Simulation summary

| formula | symmetry | system | theory | remark | eigenvalue of A(²⁹Si) closest to zero [MHz] | ²⁹Si principal hyperfine coupling constant (intermediate in magnitude) [MHz] | silicon-29 hyperfine interaction along the principal axis of strongest coupling [MHz] |
|---|---|---|---|---|---|---|---|
| α-quartz SiO2 | P3221 | N on O's site next to N on O's site, charge -1, spin 1/2, about C1 symmetry, nucleus: Si with 2 N at 1.64 to 1.67 Å and 2 O at 1.65 Å, 1.67 Å from the atom with the most spin | HSE06 | HSE06, which gave the structure, may spread the hole too far; the isotropic part lacks core polarization | 43.7 | 45.1 | 48.0 |
| Si | - | Se_Si-V_Si complex, charge +1, spin 1/2, about Cs symmetry, nucleus: Si with 4 Si at 2.35 to 2.36 Å, 5.92 Å from the atom with the most spin, mean of 2 alike | HSE06 | the isotropic part lacks core polarization | -8.84 | -9.26 | -15.0 |
| β-Si3N4 | - | Fe_Si, charge +1, spin 5/2, about Cs symmetry, nucleus: Si with 4 N at 1.72 to 1.76 Å, 3.17 Å from the atom with the most spin | HSE06 | a state with opposed spins is lower; not HSE06's ground state; the isotropic part lacks core polarization | 3.40 | 4.61 | 4.88 |
| 4H-SiC | - | B_C-B_C complex, 4H polytype, charge -1, spin 1/2, on the quasi-cubic site of C and the quasi-cubic site of C, about Cs symmetry, nucleus: Si with 4 C at 1.88 to 1.89 Å, 4.78 Å from the atom with the most spin, mean of 2 alike | HSE06 | the isotropic part lacks core polarization | -3.68 | -4.03 | -8.58 |
| zinc blende SiGe | - | Si_i, an ordered alloy, charge +1, spin 1/2, about C1 symmetry, nucleus: Si with 3 Ge at 2.35 to 2.49 Å and 1 Si at 2.41 Å, with the most spin | HSE06 | this charge is never the stable one; sensitive to the k-mesh; rough, as it's sensitive to the k-mesh; the isotropic part lacks core polarization | -47.9 | -50.6 | -179 |
| GaN | - | Si_Ga-V_Ga complex, charge 0, spin 1, about C1 symmetry, nucleus: Si with 4 N at 1.70 to 1.80 Å, part of the defect, 5.15 Å from the atom with the most spin | HSE06 | the ground state is unsure; the isotropic part lacks core polarization | 0.03 | 0.38 | 0.49 |
| Si2N2O | Cmc21 | P on Si's site next to interstitial H, charge +1, spin 1/2, about C1 symmetry, nucleus: Si with 1 O at 1.62 Å and 3 N at 1.72 to 1.74 Å, 2.82 Å from the atom with the most spin | HSE06 | this charge is never the stable one; the isotropic part lacks core polarization | -1.01 | -1.05 | -2.69 |